Simulation summary

According to HSE06 on r2SCAN+rVV10 geometries, α-PbO2-type TiO2 with 2 Zn for Ti and 2 O vacancies in 8 formula units (lowest-energy configuration found, zero stress, space group P1) (remark: not checked against measurements; the α-PbO2-type cell is probably only metastable; the α-PbO2-type cell is partly reconstructed; the α-PbO2-type cell's phonons weren't tested) has a computed band-gap energy of 4.3 eV.

According to LDA, layered hexagonal (held flat) Al0.67Sc0.33N with Be on 12.5% of the cation sites and compensating vacancies on 4.17% of the N sites (stress-free, one quasi-random Al26Sc16Be6N46 cell) (remark: the same calculation in HSE06 missed its lab check) has a computed band-gap energy (counting any defect levels) of 0.7 eV.